First-principles data

Q: What does PBE0@PBE give for Pb<sub>2</sub>LaNbO<sub>6</sub> in Pmm2, No. 25 (-3% axial strain in the [001] direction)?
A: The calculated bandgap energy is 3.55 eV.

Q: What does PBEsol give for Sr<sub>2</sub>HfTiO<sub>6</sub> in P4/mcc, No. 124 (remark: doubtful)?
A: The directional harmonic mean hole mass ⟨1/m<sub>h</sub>*⟩⁻¹ is 2.030 m0.

Q: What does PBE+U give for Mn2Ni2Ir2O9 in P-3c1?
A: The volume per atom is 10.9 A^3/atom.

Task: estimate the TPSS result for Ta<sub>2</sub>NbSi<sub>6</sub> in C222, No. 21.
Answer: density of electronic states g(E) within roughly 0.2 eV on either side of the Fermi level 0.372 states/eV per atom